Computed values

[DFT (PBEsol)] one adsorbed Os atom on an Rh(111) substrate (remark: functionals disagree on its spin): distance to the nearest Rh atom (at its lowest site) = 2.32 Å, height above the clean surface's outermost atom (at its lowest site) = 1.64 Å, Bader charge (at its lowest site) = 0.10 e, magnitude of its Hirshfeld spin moment (at its lowest site) = 0.25 μB, energy in the hcp hollow less that in the fcc hollow = -0.142 eV